DFT results

MgBeH2F2 (space group C2) was studied in r2SCAN+D3(BJ)-ATM (remark: doubtful: it includes the strain energy of another functional's geometry), where its energy of mixing ΔE_mix (reference states: BeHF and MgHF, both in space group I212121) equals -11.68 meV atom⁻¹.